Zn2Sn3Te5 (space group R3m), temperature: 300
functional: r²SCAN+rVV10
lattice contribution to the thermal conductivity at 300 K, maximized over direction (Boltzmann equation, r2SCAN functional): 2.16 W m-1 K-1
isotropic average of the lattice thermal conductivity tensor at 300 K without isotopic disorder (phonon Boltzmann equation, r2SCAN meta-GGA): 1.76 W m-1 K-1
four-phonon scattering fraction for heat-carrying modes at 300 K from the Boltzmann transport equation with r2SCAN: 12.2 %
thermal-conductivity-weighted median phonon mean free path at 300 K from r2SCAN BTE calculations: 17.2 nm
κL along a at 300 K (BTE, r2SCAN): 2.16 W m-1 K-1
lattice thermal cond. κ_latt ∥ b (T = 300 K, r2SCAN, Boltzmann eq.): 2.16 W m-1 K-1

chalcopyrite zinc tin nitride, temperature: 300
functional: r²SCAN+rVV10
lattice contribution to the thermal conductivity at 300 K, maximized over direction (Boltzmann equation, r2SCAN functional): 54.79 W m-1 K-1
isotropic average of the lattice thermal conductivity tensor at 300 K without isotopic disorder (phonon Boltzmann equation, r2SCAN meta-GGA): 59.44 W m-1 K-1
four-phonon scattering fraction for heat-carrying modes at 300 K from the Boltzmann transport equation with r2SCAN: 5.5 %
thermal-conductivity-weighted median phonon mean free path at 300 K from r2SCAN BTE calculations: 190.0 nm
κL along a at 300 K (BTE, r2SCAN): 49.12 W m-1 K-1
lattice thermal cond. κ_latt ∥ b (T = 300 K, r2SCAN, Boltzmann eq.): 49.12 W m-1 K-1

Er2HfS5 (space group C2/m, no. 12), temperature: 300
functional: r²SCAN+rVV10
lattice contribution to the thermal conductivity at 300 K, maximized over direction (Boltzmann equation, r2SCAN functional): 8.49 W m-1 K-1
isotropic average of the lattice thermal conductivity tensor at 300 K without isotopic disorder (phonon Boltzmann equation, r2SCAN meta-GGA): 5.68 W m-1 K-1
four-phonon scattering fraction for heat-carrying modes at 300 K from the Boltzmann transport equation with r2SCAN: 8.0 %
thermal-conductivity-weighted median phonon mean free path at 300 K from r2SCAN BTE calculations: 72.4 nm
κL along a at 300 K (BTE, r2SCAN): 2.48 W m-1 K-1
lattice thermal cond. κ_latt ∥ b (T = 300 K, r2SCAN, Boltzmann eq.): 8.49 W m-1 K-1

zircon-type tantalum orthoborate, temperature: 300
functional: r2SCAN
lattice contribution to the thermal conductivity at 300 K, maximized over direction (Boltzmann equation, r2SCAN functional): 51.80 W m-1 K-1
isotropic average of the lattice thermal conductivity tensor at 300 K without isotopic disorder (phonon Boltzmann equation, r2SCAN meta-GGA): 46.16 W m-1 K-1
four-phonon scattering fraction for heat-carrying modes at 300 K from the Boltzmann transport equation with r2SCAN: 2.5 %
thermal-conductivity-weighted median phonon mean free path at 300 K from r2SCAN BTE calculations: 186.5 nm
κL along a at 300 K (BTE, r2SCAN): 43.10 W m-1 K-1
lattice thermal cond. κ_latt ∥ b (T = 300 K, r2SCAN, Boltzmann eq.): 43.10 W m-1 K-1